Calculated properties

Calculations on the reaction Ru(tmm)(CO)3 → Ru(tmm)(CO)2* + CO (Ru(tmm)(CO)3 = tricarbonyl(trimethylenemethane)ruthenium) at a full inhibitor layer of bis(dimethylamino)dimethylsilane (bound by SiMe2(NMe2)2 + H* → SiC4H12N* + C2H7N; 1.9 per nm²) on model ruthenium native oxide, disordered RuO2 on Ru(0001), OH density 3.8 per nm² (lateral cell area: 1.57 nm²) with rev-vdW-DF2//r²SCAN+rVV10 (remark: not checked against measurements; a spectator ligand has slipped on or left its metal; from a constrained structure, not a true saddle; its electronic state is in doubt; one patch of a glass that a learned potential made; the constraint may raise the top; the true top may be higher) yield a ΔETS (vs. separated reactants) of 2.50 eV, an activation barrier from the adsorbed state of 2.97 eV and a change in transition-state energy due to the inhibitor (inhibited − uninhibited, most favorable site on each) of 1.92 eV.